Simulation summary

* KPbCrF6 (P-31c, #163): r2SCAN+U conduction-band density-of-states effective mass 2.3 m0, effective DOS Nc (T = 300 K) 8.8e+19 cm^-3, spacing of the two lowest conduction bands in the spin channel of the CBM 0.15 eV, energy distance to the bottom of the conduction band of opposite spin 0.13 eV, hole effective mass 5.3 m0, mh* (DOS) 4.1 m0
* PdSnS (Pca21, #29): r²SCAN conduction-band density-of-states effective mass 0.46 m0, effective DOS Nc (T = 300 K) 7.9e+18 cm^-3, splitting between the lowest and second-lowest conduction bands 0.11 eV, hole effective mass 0.53 m0, mh* (DOS) 1.8 m0, valence band effective density of states Nv at 300 K 5.8e+19 cm^-3
* Rb6O(AsO4)Cl (F-43m, #216): r2SCAN+rVV10 conduction-band density-of-states effective mass 0.44 m0, effective DOS Nc (T = 300 K) 7.4e+18 cm^-3, splitting between the lowest and second-lowest conduction bands 1.77 eV, hole effective mass 29 m0, mh* (DOS) 39 m0, valence band effective density of states Nv at 300 K 6e+21 cm^-3
* Rb4MgCd3Cl12 (Im-3m, #229): r2SCAN+rVV10 conduction-band density-of-states effective mass 0.32 m0, effective DOS Nc (T = 300 K) 4.5e+18 cm^-3, splitting between the lowest and second-lowest conduction bands 2.86 eV, hole effective mass 0.87 m0, mh* (DOS) 0.80 m0, valence band effective density of states Nv at 300 K 1.8e+19 cm^-3
* Tm6WO12 (R-3, #148): r²SCAN conduction-band density-of-states effective mass 11 m0, effective DOS Nc (T = 300 K) 9.8e+20 cm^-3, splitting between the lowest and second-lowest conduction bands 0.09 eV, hole effective mass 3.4 m0, mh* (DOS) 11 m0, valence band effective density of states Nv at 300 K 9.2e+20 cm^-3
* Mn4(PO4)3 (Cc, #9): r2SCAN+U conduction-band density-of-states effective mass 2.3 m0, effective DOS Nc (T = 300 K) 8.9e+19 cm^-3, spacing of the two lowest conduction bands in the spin channel of the CBM 0.12 eV, energy distance to the bottom of the conduction band of opposite spin 2.61 eV, hole effective mass 5.4 m0, mh* (DOS) 6.4 m0
* C24H30Ho2O18P6 (P-1, #2): r2SCAN+rVV10 conduction-band density-of-states effective mass 4.1 m0, effective DOS Nc (T = 300 K) 2.1e+20 cm^-3, splitting between the lowest and second-lowest conduction bands 0.05 eV, hole effective mass 5.4 m0, mh* (DOS) 5.0 m0, valence band effective density of states Nv at 300 K 2.8e+20 cm^-3
* Ca4Ti4O11 (P1, #1): r2SCAN+U conduction-band density-of-states effective mass 1.8 m0, effective DOS Nc (T = 300 K) 5.9e+19 cm^-3, spacing of the two lowest conduction bands in the spin channel of the CBM 0.20 eV, hole effective mass 9.6 m0, mh* (DOS) 7.2 m0, valence band effective density of states Nv at 300 K 4.8e+20 cm^-3
* Ag3(PF6)Cl2 (C2/m, #12): r²SCAN conduction-band density-of-states effective mass 0.54 m0, effective DOS Nc (T = 300 K) 1e+19 cm^-3, splitting between the lowest and second-lowest conduction bands 2.42 eV, hole effective mass 1.4 m0, mh* (DOS) 1.6 m0, valence band effective density of states Nv at 300 K 4.9e+19 cm^-3
* SrGeO2S (Cmcm, #63): r²SCAN conduction-band density-of-states effective mass 0.44 m0, effective DOS Nc (T = 300 K) 7.2e+18 cm^-3, splitting between the lowest and second-lowest conduction bands 1.47 eV, hole effective mass 1.9 m0, mh* (DOS) 2.5 m0, valence band effective density of states Nv at 300 K 9.7e+19 cm^-3
* sodalite-type Na4Ga3Ge3O12Cl: r²SCAN conduction-band density-of-states effective mass 0.46 m0, effective DOS Nc (T = 300 K) 7.7e+18 cm^-3, splitting between the lowest and second-lowest conduction bands 1.78 eV, hole effective mass 23 m0, mh* (DOS) 27 m0, valence band effective density of states Nv at 300 K 3.6e+21 cm^-3
* BaBe2SnCl8 (R-3, #148): r2SCAN+rVV10 conduction-band density-of-states effective mass 4.3 m0, effective DOS Nc (T = 300 K) 2.2e+20 cm^-3, splitting between the lowest and second-lowest conduction bands 0.00 eV, hole effective mass 3.3 m0, mh* (DOS) 8.8 m0, valence band effective density of states Nv at 300 K 6.6e+20 cm^-3
* CsTlHgBr6 (P312, #149): r2SCAN+rVV10 conduction-band density-of-states effective mass 0.93 m0, effective DOS Nc (T = 300 K) 2.3e+19 cm^-3, splitting between the lowest and second-lowest conduction bands 1.10 eV, hole effective mass 6.8 m0, mh* (DOS) 11 m0, valence band effective density of states Nv at 300 K 9.5e+20 cm^-3
* Ca3DyAs3 (Cc): r2SCAN+rVV10 conduction-band density-of-states effective mass 4.1 m0, effective DOS Nc (T = 300 K) 2.1e+20 cm^-3, splitting between the lowest and second-lowest conduction bands 0.00 eV, hole effective mass 0.36 m0, mh* (DOS) 0.46 m0, valence band effective density of states Nv at 300 K 7.9e+18 cm^-3
* RbF (Pm-3m): r²SCAN conduction-band density-of-states effective mass 0.44 m0, effective DOS Nc (T = 300 K) 7.2e+18 cm^-3, splitting between the lowest and second-lowest conduction bands 1.04 eV, hole effective mass 6.7 m0, mh* (DOS) 12 m0, valence band effective density of states Nv at 300 K 1.1e+21 cm^-3
* TlAc2CoO6 (P4mm, #99): r2SCAN+U conduction-band density-of-states effective mass 1.3 m0, effective DOS Nc (T = 300 K) 3.6e+19 cm^-3, spacing of the two lowest conduction bands in the spin channel of the CBM 0.28 eV, hole effective mass 1.9 m0, mh* (DOS) 2.8 m0, valence band effective density of states Nv at 300 K 1.2e+20 cm^-3
* FeSeBr7 (Pc): r2SCAN+U+rVV10 conduction-band density-of-states effective mass 3.8 m0, effective DOS Nc (T = 300 K) 1.8e+20 cm^-3, spacing of the two lowest conduction bands in the spin channel of the CBM 0.00 eV, hole effective mass 9.5 m0, mh* (DOS) 9.6 m0, valence band effective density of states Nv at 300 K 7.4e+20 cm^-3
* C12H20CoN6O8S2 (C2/m, #12): r2SCAN+rVV10 conduction-band density-of-states effective mass 4.1 m0, effective DOS Nc (T = 300 K) 2.1e+20 cm^-3, spacing of the two lowest conduction bands in the spin channel of the CBM 0.12 eV, energy distance to the bottom of the conduction band of opposite spin 0.00 eV, hole effective mass 24 m0, mh* (DOS) 6.6 m0
* Na4MoO5 (I4): r²SCAN conduction-band density-of-states effective mass 24 m0, effective DOS Nc (T = 300 K) 2.9e+21 cm^-3, splitting between the lowest and second-lowest conduction bands 0.24 eV, hole effective mass 18 m0, mh* (DOS) 19 m0, valence band effective density of states Nv at 300 K 2.1e+21 cm^-3
* RbNa2PtF8 (P2/m): r²SCAN conduction-band density-of-states effective mass 15 m0, effective DOS Nc (T = 300 K) 1.5e+21 cm^-3, spacing of the two lowest conduction bands in the spin channel of the CBM 2.58 eV, hole effective mass 9.4 m0, mh* (DOS) 9.8 m0, valence band effective density of states Nv at 300 K 7.7e+20 cm^-3
* LuMnF5 (C2/c, #15): r2SCAN+U conduction-band density-of-states effective mass 0.59 m0, effective DOS Nc (T = 300 K) 1.1e+19 cm^-3, spacing of the two lowest conduction bands in the spin channel of the CBM 1.46 eV, mh* (DOS) 30 m0, valence band effective density of states Nv at 300 K 4.1e+21 cm^-3, VB1–VB2 splitting in the spin channel of the VBM 0.85 eV
* C10H16O2 (Cc): r2SCAN+rVV10 conduction-band density-of-states effective mass 12 m0, effective DOS Nc (T = 300 K) 9.9e+20 cm^-3, splitting between the lowest and second-lowest conduction bands 0.00 eV, hole effective mass 13 m0, mh* (DOS) 11 m0, valence band effective density of states Nv at 300 K 9.3e+20 cm^-3
* rock-salt sodium iodide: r2SCAN+rVV10 conduction-band density-of-states effective mass 0.28 m0, effective DOS Nc (T = 300 K) 3.7e+18 cm^-3, splitting between the lowest and second-lowest conduction bands 3.80 eV, hole effective mass 1.7 m0, mh* (DOS) 4.8 m0, valence band effective density of states Nv at 300 K 2.6e+20 cm^-3
* NaBe2GaCl6 (C2/c): r²SCAN conduction-band density-of-states effective mass 4.4 m0, effective DOS Nc (T = 300 K) 2.3e+20 cm^-3, splitting between the lowest and second-lowest conduction bands 0.24 eV, hole effective mass 7.9 m0, mh* (DOS) 12 m0, valence band effective density of states Nv at 300 K 1e+21 cm^-3